First-principles data

1. trigonal PbSiO4 (space group P3121, No. 152): r2SCAN meta-GGA magnetic moment 0.00 μB per atom
2. orthorhombic Nb5Co (space group Cmmm, No. 65): r2SCAN+rVV10 magnetic moment 0.14 μB per atom
3. tetragonal Pb2ZrTiO6 (space group P4mm, No. 99): PBE0 magnetic moment 0.00 μB per atom
4. Hf5Sn2 (space group Cmcm): r2SCAN meta-GGA magnetic moment 0.00 μB per atom
5. hexagonal DyZn5 (space group P6/mmm, No. 191): r2SCAN meta-GGA (remark: 4f moments left out) magnetic moment 0.00 μB per atom
6. monoclinic BaMn(AsO4)2 (space group C2/m, No. 12): r2SCAN+U magnetic moment 0.00 μB per atom
7. Heusler ScNi2Sn (space group Fm-3m, No. 225): r2SCAN meta-GGA magnetic moment 0.00 μB per atom
8. monoclinic Ba3ZnO4 (space group P21/m, No. 11): r2SCAN meta-GGA magnetic moment 0.00 μB per atom